Simulation summary

When an N atom (in Cl4H3N2Si2; bonded to H, N and Si; accepting an H bond from N) of the adsorbed product of the step N-Si(SiCl3)Cl2* + N2H4 → N-Si(SiCl3)Cl(NHNH2)* + HCl (earlier: Si2Cl6 binds at N-H and loses Cl as HCl; SiCl3 = trichlorosilyl) on β-Si$_3$N$_4$ (0001) facet functionalized with NH$_2$ at 6.0/nm² and NH at 6.0/nm² (surface coverage 0.67 nm⁻²) is calculated with r²SCAN on r²SCAN+rVV10 geometries (remark: the product may have lower forms), the net Bader charge of the nitrogen atom in the ground state is -1.19 e, the Q$_{Bader}$ of N (final state, incl. core-hole charge) is -1.08 e and the ΔN$_{Bader}$ of the adsorbate (core-hole state minus ground state, overestimates charge transfer) is 0.13.